Simulation summary

[PBEsol+DMFT] tetragonal Ti4IrCo in P4/mmm: largest long-lived d-shell local moment in the paramagnetic state = 0.295 Bohr magnetons, maximum short-time (τ = 0) d-shell moment = 1.647 Bohr magnetons, mass enhancement m*/m = 1.293
[PET-MAD-S 1.6 (machine-learned potential)] Pt2AgB in R3m: E_form = -0.14 eV per atom
[DFT-r2SCAN] TaNbWMo, thin film exposing the (110) face, about 9 Å thick: work function Φ = 4.71 eV
[HISS] Ni7Zn3 in C2/m, (010) surface, 3.6 Å film (remark: doubtful: the cells may be in different spin or electronic states, so their differences needn't come from the stated change): net magnetic moment μ = 0.63 μ_B/atom
[DFT-r2SCAN] Hf6NbC7 in R-3m, neutral O interstitial, 42-atom cell, from the pure elements (remark: doubtful): formation enthalpy = 1.01 eV
[DFT-HSE06] tetragonal LaPd5Al2 in I4/mmm, neutral point defect V_La, 32-atom cell: density of states N(E) averaged over approximately EF ± 0.4 eV = 0.283 states/eV per atom
[MS0] monoclinic InAlGa6Sb8 in Pm, middle pair (remark: doubtful: it includes the strain energy of another functional's geometry): pair binding energy (negative = bound) = 0.009 eV
[DFT-PBEsol] Cu3Au-type VIr3, point defect Fe_Ir, 4.17% Fe: density of states N(E) averaged over approximately EF ± 0.4 eV = 0.679 states/eV per atom